DFT results

optB88-vdW//rev-vdW-DF2 predicts that the reaction Ru(chd)(CO)3* → Ru(CO)3* + chd* on Ru(0001) (chd: 1,3-cyclohexadiene) (remark: this method puts whole depositions too far uphill) has an energy change of the surface reaction, each species adsorbed on its own of -0.60 eV.
optB88-vdW//rev-vdW-DF2 gives the reaction AlO* → Al* + O* on Mo(321) (remark: this method puts whole depositions too far uphill) an energy change of the surface reaction, each species adsorbed on its own of 0.18 eV.